First-principles data

C₂H₄* → 2 CH₂* on Si-terminated Mo₅Si₃(110) by harmonic transition-state theory on rev-vdW-DF2 (remark: this method missed its lab check on barriers) -> log10 of the forward rate constant in s⁻¹ (200 °C) -1.8, log10 of the forward rate constant in s⁻¹ (300 °C) 0.8, log10 of the forward rate constant in s⁻¹ (400 °C) 2.6, log10 of the backward rate constant in s⁻¹ (300 °C, per site at unit coverages) 3.3, log10 of the reaction probability per collision from the gas (300 °C) -3.8
step with initial state cyclo[CCCCCH(O)CH]* and final state CCHCH(O)CCC* on Mo (110) by harmonic transition-state theory on r²SCAN+rVV10//rev-vdW-DF2 (remark: the same calculation in rev-vdW-DF2 missed its lab check on barriers) -> log10 of the forward rate constant in s⁻¹ (200 °C) 9.2, log10 of the forward rate constant in s⁻¹ (300 °C) 9.9, log10 of the forward rate constant in s⁻¹ (400 °C) 10.5, log10 of the backward rate constant in s⁻¹ (300 °C) 1.3
the reaction NH3* + F* → NH2* + HF* on Al/Ni-terminated NiAl(110) by harmonic transition-state theory on r²SCAN+rVV10//rev-vdW-DF2 (remark: the same calculation in rev-vdW-DF2 missed its lab check on barriers) -> log10 of the forward rate constant in s⁻¹ (200 °C, per site at unit coverages) -1.8, log10 of the forward rate constant in s⁻¹ (300 °C, per site at unit coverages) 0.4, log10 of the forward rate constant in s⁻¹ (400 °C, per site at unit coverages) 2.0, log10 of the backward rate constant in s⁻¹ (300 °C, per site at unit coverages) 10.9
*CH₃NC(CH₃)NC + *O → *CH₂NC(CH₃)NC + *OH on Ru(0001) by harmonic transition-state theory on rev-vdW-DF2 (remark: this method missed its lab check on barriers) -> log10 of the forward rate constant in s⁻¹ (200 °C, per site at unit coverages) -0.3, log10 of the forward rate constant in s⁻¹ (300 °C, per site at unit coverages) 2.0, log10 of the forward rate constant in s⁻¹ (400 °C, per site at unit coverages) 3.6, log10 of the backward rate constant in s⁻¹ (300 °C, per site at unit coverages) 4.7
the reaction cyclo[CH2CH2CH2CH2CH2CH]* → cyclo[CH2CH2CH2CH2CHCH]* + H* on Al-terminated Al3Ti(110) by harmonic transition-state theory on RPBE//rev-vdW-DF2 -> log10 of the forward rate constant in s⁻¹ (200 °C) 0.5, log10 of the forward rate constant in s⁻¹ (300 °C) 2.7, log10 of the forward rate constant in s⁻¹ (400 °C) 4.3, log10 of the backward rate constant in s⁻¹ (300 °C, per site at unit coverages) 4.2
the reaction BN* → B* + N* on Al-terminated Al3Ta(110) by harmonic transition-state theory on optB88-vdW//rev-vdW-DF2 (remark: the same calculation in rev-vdW-DF2 missed its lab check on barriers) -> log10 of the forward rate constant in s⁻¹ (200 °C) -6.8, log10 of the forward rate constant in s⁻¹ (300 °C) -3.3, log10 of the forward rate constant in s⁻¹ (400 °C) -0.8, log10 of the backward rate constant in s⁻¹ (300 °C, per site at unit coverages) 9.0
surface reaction BOC(CF₃)(CHC(CF₃)(O))(ads) → hfac(ads) + B(ads) on Rh(211), hfac: hexafluoroacetylacetonate by harmonic transition-state theory on RPBE//rev-vdW-DF2 (remark: the barrier may be too low, as DFT didn't follow the whole path) -> log10 of the forward rate constant in s⁻¹ (200 °C) 3.0, log10 of the forward rate constant in s⁻¹ (300 °C) 4.9, log10 of the forward rate constant in s⁻¹ (400 °C) 6.2, log10 of the backward rate constant in s⁻¹ (300 °C, per site at unit coverages) 9.4
bond scission step SiCl₂N(C(CH₃)(NCH₃))(CH₃)* → SiClN(C(CH₃)(NCH₃))(CH₃)* + Cl* on the Si termination of CoSi₂(111) by harmonic transition-state theory on RPBE//rev-vdW-DF2 -> log10 of the forward rate constant in s⁻¹ (200 °C) 7.0, log10 of the forward rate constant in s⁻¹ (300 °C) 8.1, log10 of the forward rate constant in s⁻¹ (400 °C) 8.8, log10 of the backward rate constant in s⁻¹ (300 °C, per site at unit coverages) 8.4
the reaction H2* → 2 H* on Ir(111) precovered with 3.1 acac per nm², 1.61 nm² cell, acac: acetylacetonate by harmonic transition-state theory on optB88-vdW//rev-vdW-DF2 (remark: the same calculation in rev-vdW-DF2 missed its lab check on clean surfaces' barriers; an adsorbed state may be short-lived; only a state on top of the layer, and a chemisorbed one may have been missed; it may split as it lands; the layer has a lower arrangement that the search missed; the search may have missed a lower arrangement of the layer; no saddle, as the path falls straight to the products) -> log10 of the forward rate constant in s⁻¹ (200 °C) 10.2, log10 of the forward rate constant in s⁻¹ (300 °C) 10.2, log10 of the forward rate constant in s⁻¹ (400 °C) 10.2
elementary step *Ti(NH₃)Cl → *Ti(HCl)(NH₂) on the N/Ti-terminated (100) surface of TiN by harmonic transition-state theory on rev-vdW-DF2 (remark: this method missed its lab check on barriers) -> log10 of the forward rate constant in s⁻¹ (200 °C) -4.9, log10 of the forward rate constant in s⁻¹ (300 °C) -1.7, log10 of the forward rate constant in s⁻¹ (400 °C) 0.5, log10 of the backward rate constant in s⁻¹ (300 °C) 10.3
the reaction CCN* → CN* + C* on Si-terminated tetragonal MoSi2(112) by harmonic transition-state theory on optB88-vdW//rev-vdW-DF2 (remark: the same calculation in rev-vdW-DF2 missed its lab check on barriers) -> log10 of the forward rate constant in s⁻¹ (200 °C) -4.5, log10 of the forward rate constant in s⁻¹ (300 °C) -1.4, log10 of the forward rate constant in s⁻¹ (400 °C) 0.9
C₂H₅(a) → C₂H₄(a) + H(a) on RhAl(110)-Al/Rh by harmonic transition-state theory on r²SCAN+rVV10//rev-vdW-DF2 (remark: the same calculation in rev-vdW-DF2 missed its lab check on barriers) -> log10 of the forward rate constant in s⁻¹ (200 °C) 8.9, log10 of the forward rate constant in s⁻¹ (300 °C) 9.5, log10 of the forward rate constant in s⁻¹ (400 °C) 9.9, log10 of the backward rate constant in s⁻¹ (300 °C, per site at unit coverages) 3.3
reaction Al(N(CH3)2)I2* → Al(N(CH3)2)I* + I* on Al-terminated θ-CuAl2(001) by harmonic transition-state theory on rev-vdW-DF2 (remark: this method missed its lab check on barriers) -> log10 of the forward rate constant in s⁻¹ (200 °C) 11.5, log10 of the forward rate constant in s⁻¹ (300 °C) 11.7, log10 of the forward rate constant in s⁻¹ (400 °C) 11.8, log10 of the backward rate constant in s⁻¹ (300 °C, per site at unit coverages) 10.2, log10 of the reaction probability per collision from the gas (300 °C) 0.0
the reaction Ir(CH2CHCH)(CO)3* → Ir(CO)3* + CH2CHCH* on Si-terminated IrSi(011) (axes b < a < c) by harmonic transition-state theory on RPBE//rev-vdW-DF2 (remark: a lower path, on which other bonds change too, may exist) -> log10 of the forward rate constant in s⁻¹ (200 °C) 2.2, log10 of the forward rate constant in s⁻¹ (300 °C) 3.8, log10 of the forward rate constant in s⁻¹ (400 °C) 5.0, log10 of the backward rate constant in s⁻¹ (300 °C, per site at unit coverages) -6.4
dissociation of Mo(N(CH₃)₂)(NH₃)* into Mo(NH₃)* and N(CH₃)₂* on Mo/N-terminated β-Mo₂N(001) by harmonic transition-state theory on rev-vdW-DF2 (remark: this method missed its lab check on barriers) -> log10 of the forward rate constant in s⁻¹ (200 °C) 5.6, log10 of the forward rate constant in s⁻¹ (300 °C) 7.1, log10 of the forward rate constant in s⁻¹ (400 °C) 8.2, log10 of the backward rate constant in s⁻¹ (300 °C, per site at unit coverages) 9.9
the reaction Al(N(CH3)2)3* + CoCl2* → Al(N(CH3)2)3Cl* + CoCl* on Al/Co-terminated CoAl(110) by harmonic transition-state theory on optB88-vdW//rev-vdW-DF2 (remark: the same calculation in rev-vdW-DF2 missed its lab check on barriers; the barrier may be far too high, as the path may not begin at the reactant's lowest pose) -> log10 of the forward rate constant in s⁻¹ (200 °C, per site at unit coverages) -2.4, log10 of the forward rate constant in s⁻¹ (300 °C, per site at unit coverages) 0.1, log10 of the forward rate constant in s⁻¹ (400 °C, per site at unit coverages) 1.9
the reaction Ti(CH3CH(CH3)O)3(CH3C(CH3)O)* → Ti(CH3CH(CH3)O)3* + CH3C(CH3)O* on Si-terminated C54-TiSi2(111) by harmonic transition-state theory on optB88-vdW//rev-vdW-DF2 (remark: the same calculation in rev-vdW-DF2 missed its lab check on barriers) -> log10 of the forward rate constant in s⁻¹ (200 °C) 5.2, log10 of the forward rate constant in s⁻¹ (300 °C) 6.6, log10 of the forward rate constant in s⁻¹ (400 °C) 7.6, log10 of the backward rate constant in s⁻¹ (300 °C, per site at unit coverages) 3.2
elementary step CHCHCHC* → CHCHC* + CH* over (Ni,Si)-terminated NiSi(010) indexed with b < a < c by harmonic transition-state theory on optB88-vdW//rev-vdW-DF2 (remark: the same calculation in rev-vdW-DF2 missed its lab check on barriers; the surface itself rearranges) -> log10 of the forward rate constant in s⁻¹ (200 °C) -5.5, log10 of the forward rate constant in s⁻¹ (300 °C) -2.3, log10 of the forward rate constant in s⁻¹ (400 °C) 0.0, log10 of the backward rate constant in s⁻¹ (300 °C, per site at unit coverages) -2.0
the reaction SiClN(CH3)2* → N(CH3)2* + SiCl* on Si-terminated ZrSi2(021) (axes c < a < b) by harmonic transition-state theory on rev-vdW-DF2 (remark: this method missed its lab check on barriers) -> log10 of the forward rate constant in s⁻¹ (200 °C) 9.5, log10 of the forward rate constant in s⁻¹ (300 °C) 10.2, log10 of the forward rate constant in s⁻¹ (400 °C) 10.6, log10 of the backward rate constant in s⁻¹ (300 °C, per site at unit coverages) 2.7
splitting of SiCl₃CH₃* into co-products CH₃* and SiCl₃* on the (111) face of copper by harmonic transition-state theory on rev-vdW-DF2 (remark: this method missed its lab check on barriers; a lower path, on which other bonds change too, may exist; only an estimate, as no saddle converged; further bonds break past the saddle) -> log10 of the forward rate constant in s⁻¹ (200 °C) -1.3, log10 of the forward rate constant in s⁻¹ (300 °C) 1.3, log10 of the forward rate constant in s⁻¹ (400 °C) 3.2, log10 of the backward rate constant in s⁻¹ (300 °C, per site at unit coverages) 5.0, log10 of the reaction probability per collision from the gas (300 °C) -11.5
the reaction CH3CH(C)NCHCNC* → CH3CH(C)NCHC* + CN* on Ni(111) by harmonic transition-state theory on r²SCAN+rVV10//rev-vdW-DF2 (remark: the same calculation in rev-vdW-DF2 missed its lab check on barriers) -> log10 of the forward rate constant in s⁻¹ (200 °C) 7.3, log10 of the forward rate constant in s⁻¹ (300 °C) 8.4, log10 of the forward rate constant in s⁻¹ (400 °C) 9.1, log10 of the backward rate constant in s⁻¹ (300 °C, per site at unit coverages) 4.2
the reaction AlHI* → AlI* + H* on Al-terminated γ-TiAl(110) by harmonic transition-state theory on r²SCAN+rVV10//rev-vdW-DF2 (remark: the same calculation in rev-vdW-DF2 missed its lab check on barriers; no saddle, as the path falls straight to the products; the slab's lower magnetic state isn't used) -> log10 of the forward rate constant in s⁻¹ (200 °C) 11.8, log10 of the forward rate constant in s⁻¹ (300 °C) 11.9, log10 of the forward rate constant in s⁻¹ (400 °C) 12.0, log10 of the backward rate constant in s⁻¹ (300 °C, per site at unit coverages) 6.9
the reaction Ru(tmm)(CO)3* → Ru(CO)3* + tmm* on Al-terminated RuAl(100), tmm: trimethylenemethane by harmonic transition-state theory on r²SCAN+rVV10//rev-vdW-DF2 (remark: the same calculation in rev-vdW-DF2 missed its lab check on barriers; DFT didn't follow the whole path) -> log10 of the forward rate constant in s⁻¹ (200 °C) 9.4, log10 of the forward rate constant in s⁻¹ (300 °C) 10.0, log10 of the forward rate constant in s⁻¹ (400 °C) 10.5, log10 of the backward rate constant in s⁻¹ (300 °C, per site at unit coverages) -14.4, log10 of the reaction probability per collision from the gas (300 °C) 0.0